DFT results

r2SCAN+U gives O'3-NiNaO2 (C2/m) a root-mean-square displacement of Na along one axis at 0 K of 0.057 angstrom, a root-mean-square displacement of Ni along one axis at 0 K of 0.035 angstrom and a root-mean-square displacement of O along one axis at 0 K of 0.052 angstrom.